Q: What does SevenNet-l3i5 (machine-learned potential) give for NiPt2Cr [I-4m2]?
A: The shear modulus (Hill average) is 51.54 GPa, the Young's modulus (Hill average) is 141.2 GPa and the Poisson's ratio (Hill average) is 0.370.